Task: estimate the DFT-LDA result for MgCdGa2Al2O8 (Imm2, orthorhombic).
Answer: calculated bandgap energy 2.8 eV

Task: estimate the HSE06@PBE result for Al2SeS (P-6m2, hexagonal) (+4.5% equibiaxial strain in (0001)).
Answer: calculated bandgap energy 1.7 eV